Crystal	Case	Method	Remark	Result
complex formation in water (HPO4²⁻ + [Cr(H2O)6]³⁺ ⇌ [Cr(HPO4)(H2O)5]⁺ + H2O)	ligand, in any protonation state: phosphate	ωB97M-V/SMD//B3LYP-D4 with 12 explicit outer waters	this method missed its lab check; the method's mean absolute error on like measurements is 1.8 log units	log10 of the association constant at 25 °C 9.6; standard-state reaction Gibbs free energy (25 °C) -54.9 kJ/mol
aqueous-phase ligand substitution [Pb(H2O)6]²⁺ + C2O4²⁻ → [Pb(C2O4)(H2O)3] + 3 H2O	ligand, in any protonation state: oxalate	ωB97M-V/SMD//B3LYP-D4 with 12 explicit outer waters	this method missed its lab check; the method's mean absolute error on like measurements is 1.8 log units	log10 of the association constant at 25 °C 7.5; standard-state reaction Gibbs free energy (25 °C) -43.0 kJ/mol
the aqueous equilibrium [Cu(H2O)6]²⁺ + C3H3N2⁻ ⇌ [Cu(C3H4N2)(OH)(H2O)3]⁺ + 2 H2O	ligand, in any protonation state: imidazole	LC-ωPBE-D3(BJ)/SMD//B3LYP-D4 with no outer waters	the same calculation in ωB97M-V/SMD missed its lab check; the method's mean absolute error on like measurements is 8.8 log units	log10 of the association constant at 25 °C 22.2
complex formation in water according to [Sn(H2O)5]²⁺ + C6H5O7³⁻ = [Sn(C6H5O7)(H2O)]⁻ + 4 H2O	ligand, in any protonation state: citrate	LC-ωPBE-D3(BJ)/SMD//B3LYP-D4 with no outer waters	the same calculation in ωB97M-V/SMD missed its lab check; the method's mean absolute error on like measurements is 8.8 log units	log10 of the association constant at 25 °C 32.2
the aqueous equilibrium [Mg(H2O)6]²⁺ + H2PO4⁻ ⇌ [Mg(H2PO4)(H2O)5]⁺ + H2O	ligand, in any protonation state: phosphate	LC-ωPBE-D3(BJ)/SMD//B3LYP-D4 with no outer waters	the same calculation in ωB97M-V/SMD missed its lab check; the method's mean absolute error on like measurements is 8.8 log units	log10 of the association constant at 25 °C 4.2
[Pd(H2O)4]²⁺ + C5H7O2⁻ = [Pd(C5H7O2)(H2O)2]⁺ + 2 H2O (aqueous)	ligand, in any protonation state: acetylacetonate	r2SCAN-D4/SMD//B3LYP-D4 with no outer waters	the same calculation in ωB97M-V/SMD missed its lab check; the method's mean absolute error on like measurements is 8.8 log units; a structure keeps a stray imaginary mode	log10 of the association constant at 25 °C 30.8
binding of the HO2⁻ anion to [Co(HO2)(H2O)5]²⁺ yielding [Co(H2O2)(O2)(H2O)4]⁺ + H2O in water	ligand, in any protonation state: peroxide	ωB97M-V/SMD//B3LYP-D4 with no outer waters	this method missed its lab check; the method's mean absolute error on like measurements is 8.1 log units; a ligand is largely a radical, so the oxidation state is only formal	log10 of the association constant at 25 °C 19.9; standard-state reaction Gibbs free energy (25 °C) -113.5 kJ/mol
[Pb(H2O)6]²⁺ + H3SiO4⁻ = [Pb(H3SiO4)(H2O)3]⁺ + 3 H2O (aqueous)	ligand, in any protonation state: silicate	LC-ωPBE-D3(BJ)/SMD//B3LYP-D4 with no outer waters	the same calculation in ωB97M-V/SMD missed its lab check; the method's mean absolute error on like measurements is 8.8 log units	log10 of the association constant at 25 °C 13.8
aqueous-phase ligand substitution [Ni(H2O)6]²⁺ + C7H4O3²⁻ → [Ni(C7H4O3)(H2O)4] + 2 H2O	ligand, in any protonation state: salicylate	ωB97M-V/C-PCM//B3LYP-D4 with no outer waters	the same calculation in ωB97M-V/SMD missed its lab check	log10 of the association constant at 25 °C 27.6
displacement of 2 H2O from aqueous [Ga(H2O)6]³⁺ by one C2H6O2 to form [Ga(C2H6O2)(H2O)4]³⁺	ligand, in any protonation state: ethylene glycol	ωB97M-V/SMD//B3LYP-D4 with 12 explicit outer waters	this method missed its lab check; the method's mean absolute error on like measurements is 1.8 log units	log10 of the association constant at 25 °C -1.0; standard-state reaction Gibbs free energy (25 °C) 5.5 kJ/mol
[Au(H2O)4]³⁺ + C6H5N3 ⇌ [Au(C6H5N3)(H2O)3]³⁺ + H2O in water	ligand, in any protonation state: benzotriazole	ωB97M-V/C-PCM//B3LYP-D4 with no outer waters	the same calculation in ωB97M-V/SMD missed its lab check	log10 of the association constant at 25 °C 16.6
[Ga(H2O)6]^3+ + C4H5NO4^2- = [Ga(C4H5NO4)(H2O)3]^+ + 3 H2O (aqueous)	ligand, in any protonation state: L-aspartate	r2SCAN-D4/SMD//B3LYP-D4 with no outer waters	the same calculation in ωB97M-V/SMD missed its lab check; the method's mean absolute error on like measurements is 8.8 log units	log10 of the association constant at 25 °C 33.7
the aqueous equilibrium [Hg(H2O)6]²⁺ + C2H3N3 ⇌ [Hg(C2H3N3)(H2O)5]²⁺ + H2O	ligand, in any protonation state: 1,2,4-triazole	ωB97M-V/SMD//B3LYP-D4 with 12 explicit outer waters	this method missed its lab check; the method's mean absolute error on like measurements is 1.8 log units	log10 of the association constant at 25 °C 4.5; standard-state reaction Gibbs free energy (25 °C) -25.8 kJ/mol
the aqueous equilibrium [Hg(H2O)6]²⁺ + C2H7NO ⇌ [Hg(C2H7NO)(H2O)3]²⁺ + 3 H2O	ligand, in any protonation state: ethanolamine	ωB97M-V/SMD//B3LYP-D4 with no outer waters	this method missed its lab check; the method's mean absolute error on like measurements is 8.1 log units	log10 of the association constant at 25 °C 10.6; standard-state reaction Gibbs free energy (25 °C) -60.8 kJ/mol
the aqueous equilibrium [Fe(H2O)6]³⁺ + C2H2O2S²⁻ ⇌ [Fe(C2H2O2S)(H2O)4]⁺ + 2 H2O	ligand, in any protonation state: thioglycolate	r2SCAN-D4/SMD//B3LYP-D4 with no outer waters	the same calculation in ωB97M-V/SMD missed its lab check; the method's mean absolute error on like measurements is 8.8 log units; a ligand is largely a radical, so the oxidation state is only formal	log10 of the association constant at 25 °C 45.6
complex formation in water (SO4²⁻ + [Co(H2O)6]³⁺ ⇌ [Co(SO4)(H2O)5]⁺ + H2O)	ligand, in any protonation state: sulfate	ωB97M-V/SMD//B3LYP-D4 with 12 explicit outer waters plus a DLPNO-CCSD(T) correction found without them	the same calculation in ωB97M-V/SMD missed its lab check; the method's mean absolute error on like measurements is 2.3 log units	log10 of the association constant at 25 °C 10.4
[Ga(C3H4N2)(H2O)5]³⁺ + C3H4N2 ⇌ [Ga(C3H4N2)2(H2O)4]³⁺ + H2O in water	ligand, in any protonation state: pyrazole	PBE0-D3(BJ)/SMD//B3LYP-D4 with no outer waters	the same calculation in ωB97M-V/SMD missed its lab check; the method's mean absolute error on like measurements is 8.8 log units	log10 of the association constant at 25 °C 3.7
[Cu(H2O)4]⁺(aq) + C2O4²⁻(aq) ⇌ [Cu(C2O4)(H2O)]⁻(aq) + 3 H2O	ligand, in any protonation state: oxalate	ωB97M-V/SMD//B3LYP-D4 with 12 explicit outer waters	this method missed its lab check; the method's mean absolute error on like measurements is 1.8 log units	log10 of the association constant at 25 °C 2.7; standard-state reaction Gibbs free energy (25 °C) -15.6 kJ/mol
aqueous-phase ligand substitution [Pb(H2O)6]²⁺ + SO4²⁻ → [Pb(SO4)(H2O)3] + 3 H2O	ligand, in any protonation state: sulfate	ωB97M-V/SMD//B3LYP-D4 with no outer waters	this method missed its lab check; the method's mean absolute error on like measurements is 8.1 log units	log10 of the association constant at 25 °C 11.3; standard-state reaction Gibbs free energy (25 °C) -64.6 kJ/mol
solution-phase binding step Cl⁻ + [ZnCl3(H2O)]⁻ ⇄ [ZnCl4]²⁻ + H2O (solvent: water)	-	ωB97M-V/SMD//B3LYP-D4 with 12 explicit outer waters	this method missed its lab check; the method's mean absolute error on like measurements is 1.8 log units	log10 of the association constant at 25 °C -1.6; standard-state reaction Gibbs free energy (25 °C) 9.0 kJ/mol
the aqueous equilibrium [Zn(HO2)2(H2O)3] + HO2⁻ ⇌ [Zn(HO2)3(H2O)2]⁻ + H2O	ligand, in any protonation state: peroxide	ωB97M-V/SMD//B3LYP-D4 with 12 explicit outer waters plus a DLPNO-CCSD(T) correction found without them	the same calculation in ωB97M-V/SMD missed its lab check; the method's mean absolute error on like measurements is 2.3 log units	log10 of the association constant at 25 °C -0.6
[La(H2O)9]^3+ + H2PO4^- <=> [La(H2PO4)(H2O)8]^2+ + H2O (aqueous)	ligand, in any protonation state: phosphate	ωB97M-V/SMD//B3LYP-D4 with 12 explicit outer waters	this method missed its lab check; the method's mean absolute error on like measurements is 1.8 log units	log10 of the association constant at 25 °C 1.4; standard-state reaction Gibbs free energy (25 °C) -8.0 kJ/mol
binding of the HO2⁻ anion to [Ba(H2O)9]²⁺ yielding [Ba(HO2)(H2O)8]⁺ + H2O in water	ligand, in any protonation state: peroxide	LC-ωPBE-D3(BJ)/SMD//B3LYP-D4 with no outer waters	the same calculation in ωB97M-V/SMD missed its lab check; the method's mean absolute error on like measurements is 8.8 log units	log10 of the association constant at 25 °C 2.5
the aqueous equilibrium [Al(H2O)6]³⁺ + C2H6O2 ⇌ [Al(C2H6O2)(H2O)5]³⁺ + H2O	ligand, in any protonation state: ethylene glycol	PBE0-D3(BJ)/SMD//B3LYP-D4 with no outer waters	the same calculation in ωB97M-V/SMD missed its lab check; the method's mean absolute error on like measurements is 8.8 log units	log10 of the association constant at 25 °C 1.4
formation of [InI(H2O)5]²⁺ from [In(H2O)6]³⁺ and I⁻ in aqueous solution with release of H2O	-	ωB97M-V/SMD//B3LYP-D4 with 12 explicit outer waters plus a DLPNO-CCSD(T) correction found without them	the same calculation in ωB97M-V/SMD missed its lab check; the method's mean absolute error on like measurements is 2.3 log units	log10 of the association constant at 25 °C 3.8
[Ce(H2O)8]^3+ + C4H4O6^2- = [Ce(C4H4O6)(H2O)6]^+ + 2 H2O (aqueous)	ligand, in any protonation state: L-tartrate	PBE0-D3(BJ)/SMD//B3LYP-D4 with 12 explicit outer waters	the same calculation in ωB97M-V/SMD missed its lab check; the method's mean absolute error on like measurements is 2.2 log units	log10 of the association constant at 25 °C 4.6
reaction [BiCl(H2O)7]²⁺(aq) + Cl⁻(aq) ⇌ [BiCl2(H2O)6]⁺(aq) + H2O	-	r2SCAN-D4/SMD//B3LYP-D4 with no outer waters	the same calculation in ωB97M-V/SMD missed its lab check; the method's mean absolute error on like measurements is 8.8 log units	log10 of the association constant at 25 °C 9.5
[Ag(H2O)5]⁺(aq) + C3H2O4²⁻(aq) ⇌ [Ag(C3H2O4)(H2O)2]⁻(aq) + 3 H2O	ligand, in any protonation state: malonate	PBE0-D3(BJ)/SMD//B3LYP-D4 with no outer waters	the same calculation in ωB97M-V/SMD missed its lab check; the method's mean absolute error on like measurements is 8.8 log units; a structure keeps a stray imaginary mode	log10 of the association constant at 25 °C 7.5
the aqueous equilibrium [CoF4(H2O)2]⁻ + F⁻ ⇌ [CoF5(H2O)]²⁻ + H2O	-	LC-ωPBE-D3(BJ)/SMD//B3LYP-D4 with no outer waters	the same calculation in ωB97M-V/SMD missed its lab check; the method's mean absolute error on like measurements is 8.8 log units; a species may have a lower form	log10 of the association constant at 25 °C 7.4
the aqueous equilibrium [Ga(H2O)6]³⁺ + F⁻ ⇌ [GaF(H2O)5]²⁺ + H2O	-	PBE0-D3(BJ)/SMD//B3LYP-D4 with no outer waters	the same calculation in ωB97M-V/SMD missed its lab check; the method's mean absolute error on like measurements is 8.8 log units	log10 of the association constant at 25 °C 23.5
the aqueous equilibrium [Sc(H2O)7]³⁺ + H3SiO4⁻ ⇌ [Sc(H3SiO4)(H2O)5]²⁺ + 2 H2O	ligand, in any protonation state: silicate	PBE0-D3(BJ)/SMD//B3LYP-D4 with 12 explicit outer waters	the same calculation in ωB97M-V/SMD missed its lab check; the method's mean absolute error on like measurements is 2.2 log units	log10 of the association constant at 25 °C 9.2
aqueous equilibrium [Ce(H2O)8]³⁺ + C10H12N2O8⁴⁻ ⇌ [Ce(C10H12N2O8)(H2O)2]⁻ + 6 H2O	ligand, in any protonation state: ethylenediaminetetraacetate	r2SCAN-D4/SMD//B3LYP-D4 with no outer waters	the same calculation in ωB97M-V/SMD missed its lab check; the method's mean absolute error on like measurements is 8.8 log units; Ce's f orbital was held fixed, which can move it by several kJ/mol	log10 of the association constant at 25 °C 43.0